DFT results

W2NiB2 (space group Immm) | PBEsol | λ_ep: 0.268 | electronic mean free path ℓ at 300 K: 8.075 nm
AuCu3-type YIn3 | PBEsol | λ_ep: 0.473 | electronic mean free path ℓ at 300 K: 9.610 nm
beta′-MgAg, pressure: 15 GPa | r2SCAN | λ_ep: 0.163 | electronic mean free path ℓ at 300 K: 36.10 nm
rock-salt TiC (space group Fm-3m) | r2SCAN | λ_ep: 0.207 | electronic mean free path ℓ at 300 K: 23.22 nm
gamma-zirconium monohydride, [001], [100] shear strain component = +2.25% | PBEsol | λ_ep: 0.389 | electronic mean free path ℓ at 300 K: 5.066 nm
B2 ruthenium aluminide, pressure: 2.5 GPa | PBEsol | λ_ep: 0.363 | electronic mean free path ℓ at 300 K: 9.087 nm
C15 YIr2 | r2SCAN | λ_ep: 0.341 | electronic mean free path ℓ at 300 K: 3.829 nm
B2 CoAl (space group Pm-3m) | PBEsol | λ_ep: 0.063 | electronic mean free path ℓ at 300 K: 63.94 nm